Calculations on the band of the symmetric C-H stretch of CH3 bonded to C (one mode per cell) at the reacting site after the step O-H* + SiMe3(OEt) → O-SiMe2(OEt)* + CH4 on (101) surface of α-cristobalite SiO₂ with 4.9 Q³ silanols/nm² (A_cell = 1.6 nm²) with DFT (PBEsol) (remark: not checked against measurements; the product may have lower forms; rough, from few k-points) yield an in-plane IR intensity per cell (x + y) of 6.6 km/mol.